HSE06 predicts that a single Ge dopant in ZrO2 at a relative chemical potential Δμ(O) of −2 eV has a first-electron relaxation energy of 1.75 eV, an optical ionization energy of the first trapped electron of 2.93 eV, a U (correlation energy) of -0.577 eV and an E_binding of 0.000 eV.